Compound & Space group & System & Functional & Remark & Result \\
\hline
the reaction NH* + O* → OH* + N* on Al-terminated NiAl(100) & - & - & RPBE//rev-vdW-DF2 & - & E_act vs. separately adsorbed reactants 1.26 eV \\
α-Al2O3 & R-3c & Ca on Al's site next to Hf on Al's site, charge +1, spin 1/2, about C1 symmetry, nucleus: Al with 6 O at 1.79 to 2.18 Å, 2.18 Å from the atom with the most spin & HSE & the isotropic part lacks core polarization & a_iso(²⁷Al) -22.9 MHz; b(²⁷Al) = (A_∥ − A_iso)/2 0.50 MHz \\
Rh(cyclo-CH2CHCHCHCHCH)* → Rh* + cyclo-CH2CHCHCHCHCH* on Rh(100) & - & - & harmonic transition-state theory on optB88-vdW//rev-vdW-DF2 & the same calculation in rev-vdW-DF2 missed its lab check on barriers & log10 of the reverse rate constant in s⁻¹ at 300 °C, per site at unit coverages 8.4 \\
Cl (one atom) on suspended graphene with a 21.8° tilt boundary of pentagons and heptagons & - & - & r2SCAN+rVV10 & bonds of the sheet break open; a lower site may be missing; the atom probably desorbs more easily than it passes & ZPE correction to E_a for passing through the sheet, from the adsorbed configuration 0.05 eV \\
HF2⁻/NH4⁺ etching of the Ge-H bond of the Ge(GeH3)3-H cluster (model for Ge) in water & - & explicit solvation by 3 extra waters, 1 molar etchant in preassociated form, direct channel, not via an adduct & ωB97M-V/C-PCM//B3LYP-D4 & this method missed its lab check; the change with temperature is unreliable; ωB97M-V's barriers for Ge and SiGe are far above those from measured etch rates & log10 of the per-bond transition state theory rate in s⁻¹ at 80 °C with 1 M preformed etchant complex -10.3 \\
surface reaction TaCl5* → TaCl4* + Cl* over Al-terminated Al3Ta(110) with a preadsorbed Cl density of 7.2 per nm² & - & slab area 1.4 × 10⁻¹⁴ cm² per cell & r2SCAN+rVV10//rev-vdW-DF2 & the same calculation in rev-vdW-DF2 missed its lab check on clean surfaces' barriers; the surface itself rearranges; the layer rearranges into a lower form than its reference; the barrier may be far too high, as the path may not begin at the reactant's lowest pose; counts from the reactant's rearranged layer; may include a further rebuilding of the surface; DFT didn't follow the whole path & forward barrier E_a,fwd, referenced to the adsorbed reactant 1.28 eV \\
Ge (Fd-3m) substitutionally doped with 1.4×10²¹ cm⁻³ Mg (3.12 at.%) & - & non-SOC calculation, ordered array of neutral impurities, host at its undoped r2SCAN lattice constants, conduction band edge defined at L & HSE06 on r2SCAN geometries & this method missed its lab check & shift of the absorption onset to higher energy on adding as many holes to the rigid bands of the undoped host 1.288 eV; optical m* (undoped host, RBA, same hole density p) 0.357 mₑ; rigid-band unscreened plasma energy of the pristine host at equal hole density 3.25 eV \\
dissociation of adsorbed AlI3 into adsorbed AlI2 and I on PF3-precovered Al/Rh-terminated RhAl(110) (3.0 PF3/nm²) & - & slab area 1.01 × 10⁻¹⁴ cm² per cell & r2SCAN+rVV10//rev-vdW-DF2 & the same calculation in rev-vdW-DF2 missed its lab check on clean surfaces' barriers; the layer rearranges into a higher form than its reference, and a lower one may exist; no saddle, as the path falls straight to the products & apparent barrier along the proposed path, referenced to the gas-phase reactant -2.95 eV \\
a-Ga-Zn-O (cation ratio Ga:Zn = 1:5) & - & Ga atom (bonded to 4 O; 3.14 Å from the defect) at an O vacancy (charge +2; the missing O was bonded to 1 Ga and 2 Zn; nearest metals Zn at 2.0 Å, Zn at 2.7 Å, Ga at 2.7 Å, Zn at 2.8 Å and Zn at 3.0 Å) & r²SCAN & not checked against measurements; a learned potential made the glass; includes a lasting rearrangement of the glass; without the cell's charged background, about 0.2 eV higher per unit of positive charge; with the core hole its sign may differ & ΔE_B(Ga 1s, initial state) with respect to the pristine-film Ga average -0.26 eV; Ga 1s binding energy shift in the initial-state approximation, relative to the same atom without the defect 0.30 eV \\
reactant complex of the gas-phase abstraction Rh(C2H4)2(acac) + Cl → Rh(CH3C(O)CHC(CH2)O)(C2H4)2 + HCl & - & doublet; acac: acetylacetonate & PBE0-D3(BJ)//ωB97X-D3(BJ) & not checked against measurements & enthalpy minus the summed enthalpies of the isolated reactants, all at 298 K -175.9 kJ mol⁻¹ \\
AlN(0001) slab with three F adatoms per four first-layer Al atoms & - & surface Al atom (bonded to 3 N, and to Cl of the adsorbate; 1.7 Å below the adsorbate-free surface's top heavy atom; one of 2 alike) beside intact adsorbed TiCl4, adsorbed at a surface density of 1.00 × 10¹⁴ per cm² & HSE06 ΔSCF on r2SCAN+rVV10 geometries & its lab check passed, but had no case like this; the slab has an unscreened polarization field; the slab's own field lowers the top's lines by roughly 0.55 eV against the substrate's; a bond of the surface opens & Al 2p3/2 binding energy shift relative to the substrate peak 0.28 eV \\
unsupported (101) nanosheet comprising 8 cationic layers of orthorhombic Pca21-HfO2 & - & c as the polar axis, uptake of 3 HCl per surface in a 36 Å² cell & r2SCAN+rVV10 & not checked against measurements; it may have no barrier to the lower form; only metastable & polar displacement at the film centre normalised to bulk, projected on the bulk polarisation direction 41 %; abs. IP polar displacement, cations vs. anions, film center 0.120 Å; surface-normal component of the polar displacement at mid-thickness (cations vs. anions, toward the positive face) 0.051 Å \\
amorphous HfO2 film on amorphous SiO2 & - & O atom (bonded to 1 Si at 1.62 Å and 2 Hf at 2.06 to 2.34 Å; 4.0 Å from the defect's centre; 0.9 Å into the amorphous HfO2 from the interface) at an O vacancy with added H (charge +1; 1.2 Å into the amorphous HfO2 from the interface) in a stack & HSE & one small model of the interface & IAO-derived net atomic charge q(O) in the ground state -0.84 e \\
the gas-phase reaction Ru(cyclo[CHCHCHCHN])(EtCp) + SiH(OSiH3)3 → RuH(cyclo[CHCHCHCHN]) + Si(OSiH3)3(cyclo[C(CH2CH3)CHCHCHCH]) & - & second reactant: a molecular model of a hydride; surface modeled: silica & ωB97M-V//ωB97X-D3(BJ) & not checked against measurements & ΔH_rxn at 298 K 331.6 kJ mol⁻¹; Gibbs free energy change for the reaction at 100 °C and 1 bar 326.0 kJ mol⁻¹; Gibbs free energy change for the reaction at 200 °C and 1 bar 324.4 kJ mol⁻¹; Gibbs free energy change for the reaction at 300 °C and 1 bar 322.7 kJ mol⁻¹; Gibbs free energy change for the reaction at 400 °C and 1 bar 320.9 kJ mol⁻¹ \\
a 3-atom Fe cluster on α-cristobalite SiO2(101) with 2.4 OSiMe3 and 2.4 OH per nm² & - & lowest heaped or upright form & r2SCAN+rVV10 & may include a change of the surface itself; an atom lies within the surface & r_min(Fe-Fe) within the cluster 2.22 Å; d_min(H_surf) 2.12 Å; total Bader charge of the cluster 0.30 e; μ_spin(cluster), Hirshfeld 9.8 Bohr magnetons; cluster–substrate binding energy excluding the relaxation of the detached cluster (positive = bound) 1.37 eV \\
wet-etch reaction in which liquid water breaks the Si-Si bond of silicon modeled as a SiH2(SiH3)-SiH3 cluster & - & no additional explicit waters, 1 M etchant, direct pathway without adduct formation & r2SCAN-D4/SMD//B3LYP-D4 & this method missed its lab check; the change with temperature is unreliable & log10 of the pseudo-first-order Eyring rate constant per bond in s⁻¹ at 80 °C in pure water -13.8; log10 of the pseudo-first-order Eyring rate constant per bond in s⁻¹ at 160 °C in pure water -9.7 \\
gaseous TeO2 & - & name: tellurium dioxide & binary-encounter-Bethe (BEB) theory on Hartree-Fock orbitals with an ωB97M-V threshold & not checked against measurements & σ_ion (total, electron impact, 12 eV) 0.0781 Å²; σ_ion (total, electron impact, 15 eV) 0.624 Å² \\
a-Ga-Zn-O (cation ratio Ga:Zn = 1:2) & - & Ga atom (bonded to 4 O; 3.36 Å from the defect) at interstitial H (charge +1; as a hydroxyl; nearest metals Zn at 2.4 Å, Zn at 2.5 Å, Ga at 2.6 Å, Zn at 2.7 Å and Ga at 3.4 Å) & LAK on r2SCAN geometries & such values missed their lab check; a learned potential made the glass; includes a lasting rearrangement of the glass; the sign means little, as η is near 1 & NQCC C_Q for Ga-71 -19.4 MHz \\
overall reaction WCl5(g) + (5/2) HCHO(g) = W(s) + (5/2) CO(g) + 5 HCl(g) & - & - & CCSD(T) with measured sublimation enthalpies & - & ΔH_298K for the reaction -0.17 eV \\
amorphous phase of In-Ga-Zn-O with 2:1:3 cation stoichiometry & - & O atom (neighbours Zn at 1.94 Å (which has 4 O), Zn at 1.97 Å (4 O), In at 2.08 Å (5 O), Zn at 2.47 Å (5 O); 3.86 Å from the defect) at an O vacancy (charge +2; the missing O was bonded to 1 In and 3 Zn; nearest metals Zn at 1.9 Å, Zn at 2.1 Å, In at 2.5 Å, Zn at 2.6 Å and Zn at 3.1 Å) & HSE06 ΔSCF on r2SCAN geometries & not checked against measurements; a learned potential made the glass; without the cell's charged background, about 0.2 eV higher per unit of positive charge & O 1s XPS binding energy shift vs. the mean over O atoms in the defect-free film -0.60 eV \\
reaction Ru(C6H6)(tmm)* → Ru(cyclo[CCHCHCHCHCH])(tmm)* + H* on Ru(0001) precovered with 10.1 O per nm² & - & 1.59 nm² cell, tmm: trimethylenemethane & RPBE//rev-vdW-DF2 & the reactant is unbound in this method, so this means little & forward barrier E_a,fwd, referenced to the adsorbed reactant 1.13 eV \\
Al(CH3)2Cl/Al-terminated θ-CuAl2(001) with 2.2 hfac nm⁻² preadsorbed & - & 1.83 nm² cell, hfac: hexafluoroacetylacetonate & r2SCAN+rVV10//rev-vdW-DF2 & the same calculation in rev-vdW-DF2 missed its lab check on clean surfaces; the layer rearranges into a lower form than its reference; the layer has a lower arrangement that the search missed; the search may have missed a lower arrangement of the layer; the clean surface's cell may differ in width; it binds differently on the clean surface & change in adsorption energy relative to the clean surface (positive = weaker binding) 0.21 eV \\
slab model of the monoclinic Hf0.5Zr0.5O2 (111) surface (P21/c, free-standing, 6 cation layers) & - & Hf/Zr alternate-plane ordering, clean, 2 La-for-Hf substitution and 1 V_O per 49 Å² surface unit cell, dopants in the surface cation plane & LDA on r2SCAN+rVV10 geometries & the same calculation in r2SCAN+rVV10 missed its lab check & La segregation energy with respect to the middle of the slab (negative values favour segregation) -1.616 eV per La \\
lutetium-doped Hf0.5Zr0.5O2 in the polar Pca2_1 phase, Lu on 6.25% of cation sites with compensating V_O on 1.56% of O sites & - & (111) film, +2% biaxial strain, Hf15Zr15Lu2O63 SQS cell, homogeneous polarization switching via Pbcm with O crossing the cation planes & r2SCAN+rVV10 & not checked against measurements & ferroelectric switching energy barrier 163.9 meV per formula unit; energy of the polarization-reversed state with respect to the starting state, for a fixed dopant arrangement -3.3 meV per formula unit; spontaneous polarisation along c, taken as half the switched charge 69.6 μC/cm²; spontaneous polarization in the film thickness direction 39.6 μC/cm² \\
a-Ga-Zn-O (cation ratio Ga:Zn = 1:1) & - & O vacancy holding one H (charge 0; as H on metal; the missing O was bonded to 2 Ga and 1 Zn; nearest metals Ga at 1.7 Å, Ga at 1.9 Å, Zn at 2.3 Å, Zn at 3.0 Å and Zn at 3.3 Å) & HSE & not checked against measurements; a learned potential made the glass; it may ionize in a larger cell & ΔE vs. the mean of the q+1 and q−1 charge states (state q never stable if ΔE > 0) 0.73 eV \\
Co35Ta65 as a non-crystalline solid & - & liquid-quenched, initial magnetic moments all aligned & GGA-PBEsol & a learned potential made the glass & minimum Co–Co interatomic distance 2.26 Å; minimum Co–Ta interatomic distance 2.26 Å; minimum Ta–Ta interatomic distance 2.54 Å \\
the reaction MoO2F2* → MoO2F* + F* on Mo(110) precovered with 10.7 CO per nm² & - & 1.12 nm² cell & harmonic transition-state theory on rev-vdW-DF2 & this method missed its lab check on clean surfaces' barriers; the barrier may be too high, as the path starts above the reactants' lowest state; the layer rearranges into a higher form than its reference, and a lower one may exist; may be too fast, as any rise to the separated fragments isn't counted & log10(k_f/s⁻¹) at 200 °C -2.7; log10(k_f/s⁻¹) at 300 °C -0.1; log10(k_f/s⁻¹) at 400 °C 1.8 \\
pristine (10-10) face of GaN & - & ordered monolayer of the phosphonic acid C11H25O4P (R-PO(OH)2 → RPO3H* + H*, R = 11-hydroxyundecyl, H* on a surface anion), molecules packed at 2.43 per nm², 2 to a cell & r2SCAN+rVV10 on rev-vdW-DF2 geometries & not checked against measurements; protons moved, so the layer isn't quite the equation's product & grafting energy per molecule from the vapour onto the ungrafted surface (favourable when negative) -6.33 eV \\
the aqueous oxidation of the Si-H bond of SiH(NH2)2-H (a cluster model of hydrogen-rich nitride or polysilazane) by peracetic acid & - & 3 further explicit waters, etchant at 1 mol/L, multistep oxidation & r2SCAN-D4/SMD//B3LYP-D4 & this method missed its lab check & Gibbs free energy of association of the separated reactants into the reactant complex at 25 °C 19.5 kJ mol⁻¹; G_rel of the intermediate (adduct, 25 °C, separated reactants as reference) -30.5 kJ mol⁻¹; relative free energy ΔG of transition state 2 (H–O formation with rupture of Si–H and O–O) at 25 °C with the separated reactants taken as zero -16.8 kJ mol⁻¹; ΔG of the product complex vs. separated reactants (25 °C) -507.7 kJ mol⁻¹ \\
Si dangling bond (backed by three O) after F addition, near the SiO2/Si(110) interface (model 2) & - & at a depth of 3.5 Å in amorphous SiO2 from interface 1 & HISS & one site in one model; shallow levels aren't counted; a lower structure may be missing & stable charge state throughout the Si band gap 0.00 e \\
a-In-Zn-O (cation ratio In:Zn = 2:1) & - & In atom (bonded to 5 O; to 6 O without the defect; 2.25 Å from the defect) at an O vacancy (charge +2; the missing O was bonded to 4 In and 1 Zn; nearest metals In at 2.3 Å, In at 2.3 Å, Zn at 2.4 Å, In at 2.4 Å and In at 2.5 Å) & HSE06 on r2SCAN geometries & such values missed their lab check, which had only other elements; a learned potential made the glass & ¹¹⁵In NQCC (C_Q) -240 MHz \\
amorphous Si3N4 with 4.3 F and 4.3 NH per nm² & - & etch step (*N)2(*NH)SiF + HF(g) + HF(g) → (*N)(*NH)SiF2 + *NH + HF(g) (HF breaking the Si-N back bond (to *N), with a second HF as the proton's relay), at the Si that starts bonded to F at 1.59, N at 1.69, N at 1.80 and N at 1.84 Å, whose 1.80 Å bond breaks, 1.16 nm² cell & rev-vdW-DF2//r2SCAN+rVV10 & not checked against measurements; a ligand bridges two atoms, which the equation doesn't show; its edge-sharing tetrahedra may be unusually reactive; one patch of a glass that a learned potential made; one site of one small amorphous model; the surface is metastable, as it has a lower form & E(separated products) − E(separated reactants) -0.08 eV \\